Formula & Space group & System & Theory & Remark & Result \\
\hline
Y2C3N6 & C2/m & Ag(Y), 1 in 6 & DFT-r2SCAN & doubtful: the result may have an error that comes from the set-up or the analysis & avg. dopant–NN distance (7 neighbors) 2.516 Å \\
SnGe2Si13 & Cm & neutral Si(Ge) (next to 1 Ge, 2 Si and 1 Sn), 32-atom cell, from the pure elements & DFT-HSE06 & doubtful: it includes the strain energy of another functional's geometry & defect formation energy 0.0 eV \\
Ga5Al3As8 & R3m & Pb(Al) (site 2 of 3), 1 in 9 & DFT-PBEsol & doubtful & total spin magnetic moment of the cell 0.373 Bohr magnetons; maximum site-projected spin moment 0.044 Bohr magnetons \\
Mg3Zn4S2Se5 & R3m & Sb(S) (next to 4 Zn), 1 in 6 & DFT (LDA) & - & total spin magnetic moment of the cell 1 Bohr magnetons; maximum site-projected spin moment 0.420 Bohr magnetons \\